Compound, Space group, System, Theory, Remark, Result
GaN, -, "P-Mn pair (P_N–Mn_Ga), charge +2, spin 1, about C3v symmetry, nucleus: Ga with 4 N at 1.92 to 2.04 Å, 3.25 Å from the atom with the most spin, mean of 6 alike", DD-PBE0 on HSE06 geometries, -, nuclear quadrupole coupling constant (NQCC) of gallium-69 28.4 MHz; atomic spin population (Voronoi partitioning) 0.006 electrons
β-Ga2O3, "C2/m, no. 12", "Ta on the Ga site, charge +1, spin 1/2, on the Ga site with 6 O at a mean 2.00 Å, about Cs symmetry, nucleus: Ga with 4 O at 1.82 to 1.89 Å, 3.49 Å from the atom with the most spin, mean of 2 alike", HSE06, sensitive to the k-mesh, nuclear quadrupole coupling constant (NQCC) of gallium-69 19.3 MHz; η_EFG 0.45; atomic spin population (Voronoi partitioning) 0.001 electrons